| crystal | symmetry | case | method | remark | result |
|---|---|---|---|---|---|
| niobium cobalt silicide (Nb2Co3Si) | P63/mmc, no. 194 | - | LDA | - | density of electronic states g(E) within roughly 0.4 eV on either side of the Fermi level 1.144 states/eV per atom |
| strontium yttrium selenide (SrY2Se4) | P2/m, no. 10 | - | r2SCANh | - | calculated VBM–CBM gap 2.2 eV |
| NbPd2 intermetallic | Immm, no. 71 | - | TPSS | - | formation energy from the elements -0.4 eV/atom |
| titanium tin selenide (TiSnSe4) | C2/m, no. 12 | - | r2SCAN+D3(BJ) | - | density of electronic states g(E) within roughly 0.4 eV on either side of the Fermi level 0.302 states/eV per atom |
| praseodymium iron germanide (PrFeGe2) | Cmcm, no. 63 | - | PBEsol | - | calculated VBM–CBM gap 0.0 eV |
| MoWCoNi intermetallic | P4/nmm, no. 129 | superlattice, 1/1 stacking | HSE06 | - | density of electronic states g(E) within roughly 0.4 eV on either side of the Fermi level 0.485 states/eV per atom; spin polarization ratio near the Fermi energy 22.71 %; highest spin moment of any atom 1.682 Bohr magnetons |
| YbPdPtPb intermetallic | P4/mmm, no. 123 | superlattice, 1/1 stacking | r2SCAN | doubtful: two programs disagree under PBEsol | cell volume per atom 20 Å³ per atom |
| PdNi2 intermetallic | P-3m1, no. 164 | - | PBEsol | - | cell volume per atom 12 Å³ per atom |
| IrSnPb intermetallic | P4/mmm, no. 123 | superlattice, 2/2 stacking | PBEsol | - | spectral reflectance at 589 nm 63.45 %; real part of the complex refractive index at 589 nm 2.530; optical extinction coefficient at a wavelength of 589 nm 3.902; real part of the complex refractive index at 193 nm 1.264; optical extinction coefficient at a wavelength of 193 nm 2.338 |
| MoWCr10 intermetallic | Pmmm, no. 47 | superlattice, 1/1 stacking | SevenNet-0 (machine-learned potential) | - | cell volume per atom 12 Å³ per atom |
| SrAu2Sn2 | P4/nmm | - | PET-MAD-S 1.6 (machine-learned potential) | - | cell volume per atom 25 Å³ per atom |
| Ti2Al3Pt3 intermetallic | R-3m, no. 166 | superlattice, 1/1 stacking | r2SCAN | - | density of electronic states g(E) within roughly 0.4 eV on either side of the Fermi level 0.568 states/eV per atom |